- wurtzite GaN (space group No. 186), tungsten interstitial, at the lowest point of the migration energy curve: HSE06 (remark: a rival form or path lies close; the supercell may bias an open shell's anisotropy; not checked against measurements) min eig(P_ij), elastic dipole tensor, q = +2, E_F − E_VBM = 0 (positive for expansion) 21.1 eV, second-largest principal value of the elastic dipole tensor P_ij at q = +2 with the Fermi level at the valence band edge (positive sign for expansion) 26.1 eV, largest eigenvalue of the defect force-dipole tensor at charge +2, with the Fermi level at the valence band edge (positive when the defect expands the lattice) 38.4 eV
- diamond cubic Si, manganese interstitial, ground-state configuration in each charge state: DD-r2SCAN P_min (q = 0), lowest principal value of the elastic dipole tensor P_ij (P > 0 for expansion) 1.0 eV, P_2 (q = 0), elastic dipole tensor eigenvalue with P_1 ≤ P_2 ≤ P_3 (positive for expansion) 1.0 eV, largest principal value of the elastic dipole tensor in charge state 0 (positive for lattice expansion) 3.1 eV
- ferroelectric orthorhombic HfO₂, titanium–vacancy defect pair (Ti_Hf–V_O), ground-state configuration in each charge state: DD-r2SCAN (remark: the supercell may bias an open shell's anisotropy; not checked against measurements) min eig(P_ij), elastic dipole tensor, q = +1, E_F − E_VBM = 0 (positive for expansion) -10.1 eV, second-largest principal value of the elastic dipole tensor P_ij at q = +1 with the Fermi level at the valence band edge (positive sign for expansion) -3.8 eV, largest eigenvalue of the defect force-dipole tensor at charge +1, with the Fermi level at the valence band edge (positive when the defect expands the lattice) 2.4 eV
- HfZrO₄ (space group No. 7), aluminum–nitrogen defect pair (Al_Zr–N_O), ordered alloy, lowest-energy configuration for each charge state: r2SCAN (remark: the supercell may bias an open shell's anisotropy; not checked against measurements) min eig(P_ij), elastic dipole tensor, q = +1, E_F − E_VBM = 0 (positive for expansion) -0.5 eV, second-largest principal value of the elastic dipole tensor P_ij at q = +1 with the Fermi level at the valence band edge (positive sign for expansion) 1.2 eV, largest eigenvalue of the defect force-dipole tensor at charge +1, with the Fermi level at the valence band edge (positive when the defect expands the lattice) 3.5 eV